Simulation summary

zirconium tantalum germanide ZrTaGe2 (space group Pmmm, No. 47)
functional: PET-MAD-S 1.6 (machine-learned potential)
lowest ω_opt(Γ) (< 0 if imaginary): -78.38 cm^-1

SrSnTi2Se6 (space group P4/mmm), at 4.5 GPa
functional: PBE
(V − V_0)/V_0: -6.031 %

niobium cobalt germanide Nb9Co4Ge (space group I4/mcm, No. 140)
functional: PBE
calculated E_CBM − E_VBM over the mesh k-points only (may exceed the true E_g, taken as 0 if below 0.1 eV): 0.00 eV

TlAlPAs (space group P3m1), on the lattice of InAlPAs
functional: PBEsol
single-crystal elastic constant C44: 23.27 GPa
Poisson's ratio (Hill): 0.323
longitudinal wave velocity of the polycrystalline aggregate: 4.345 km/s
polycrystalline transverse sound velocity: 2.221 km/s
Debye temperature (elastic): 256.6 K

InLiS (space group C2/m)
functional: PBEsol
calculated density: 3.462 g cm⁻³
avg. NN distance r_NN: 2.408 Å
unit-cell edge length a: 6.598 Å
unit cell dimension b: 8.486 Å
lattice parameter c: 10.61 Å
β angle of the conventional unit cell: 96.59 deg

rubidium titanium platinum bromide Rb4TiPtBr12 (space group P-3m1, No. 164), biaxial ε_∥ = +0.8%, (0001) plane
functional: CHGNet 0.3.0+D3(BJ) (machine-learned potential)
strain energy: 0.375 meV per atom
avg. in-plane stress (+ = tension): 0.231 GPa

tungsten tin selenide WSnSe4 (space group Pmn21, No. 31)
functional: rev-vdW-DF2
heat of formation: -0.3 eV atom⁻¹

GeSn5N8 (space group I-4, No. 82)
functional: LDA
cell volume per atom: 14 Å^3/atom